Calculated properties

We ran rVV10 on AlSiTe3 in C2/m ((001)-plane biaxial strain: +0.5%) and found that its lowest optical-branch frequency at the BZ center (negative for an imaginary mode) is 59.47 cm⁻¹.
When HgAlAsSe in R3m is calculated with PBEsol, the lowest optical-branch frequency at the BZ center (negative for an imaginary mode) is 32.24 cm⁻¹.
We ran HSE06 on MoRu3Al2 in P4/mmm (in the MoRu3Si2 lattice) and found that its lowest optical-branch frequency at the BZ center (negative for an imaginary mode) is 134.9 cm⁻¹.
When Cs2BaMg2S4 in C2/m is calculated with r2SCAN, the lowest optical-branch frequency at the BZ center (negative for an imaginary mode) is 37.91 cm⁻¹, the average electronic part of the relative permittivity is 3.620 and the mean long-wavelength refractive index is 1.903.
When TiWS2Se2 in P-3m1 (P = 6 GPa) is calculated with GFN1-xTB (tight binding), the lowest optical-branch frequency at the BZ center (negative for an imaginary mode) is 55.81 cm⁻¹.
When Al4AsS3 in I4/mmm (+1.2% uniaxial strain along [001]) is calculated with PBEsol, the lowest optical-branch frequency at the BZ center (negative for an imaginary mode) is 94.08 cm⁻¹.
We ran HSE06+D3 on AuC4N3 in Ima2 and found that its lowest optical-branch frequency at the BZ center (negative for an imaginary mode) is -108.6 cm⁻¹.
When Al3NP2 in Imm2 is calculated with PBEsol+D3(BJ), the lowest optical-branch frequency at the BZ center (negative for an imaginary mode) is 130.0 cm⁻¹.
We ran BEEF-vdW on φ-AgIn2 in I4/mcm (P = 2 GPa) and found that its lowest optical-branch frequency at the BZ center (negative for an imaginary mode) is 43.44 cm⁻¹.
When SrMg2Si2O7 in Imm2 is calculated with PBEsol, the lowest optical-branch frequency at the BZ center (negative for an imaginary mode) is 132.7 cm⁻¹, the average electronic part of the relative permittivity is 3.226 and the mean long-wavelength refractive index is 1.796.
We ran PBEsol on K2CdO2 in I4/mmm and found that its lowest optical-branch frequency at the BZ center (negative for an imaginary mode) is 81.39 cm⁻¹, its average electronic part of the relative permittivity is 3.280, its direction-averaged lattice contribution to the thermal conductivity at room temperature is 2.648 W m-1 K-1, its in-plane (⊥ c) lattice thermal conductivity at room temperature is 2.292 W m-1 K-1, its c-axis lattice thermal conductivity at room temperature is 3.362 W m-1 K-1 and its κ_l,avg (300 K, no isotope scattering) is 2.671 W m-1 K-1.
We ran PBEsol on Zn2Ge2P3Sb in C2 and found that its lowest optical-branch frequency at the BZ center (negative for an imaginary mode) is 73.72 cm⁻¹.
When ScKTe2 in P-42_1m is calculated with r2SCAN, the lowest optical-branch frequency at the BZ center (negative for an imaginary mode) is -92.23 cm⁻¹.
When LuBO3 in Pmmn is calculated with r2SCAN, the lowest optical-branch frequency at the BZ center (negative for an imaginary mode) is 102.8 cm⁻¹.
We ran r2SCAN on Pt2SeS in Fmmm (-2.25% [100] uniaxial strain) and found that its lowest optical-branch frequency at the BZ center (negative for an imaginary mode) is 74.98 cm⁻¹.
When sphalerite ZnTe (+1.6% [111] uniaxial strain) is calculated with PBEsol, the lowest optical-branch frequency at the BZ center (negative for an imaginary mode) is 176.8 cm⁻¹.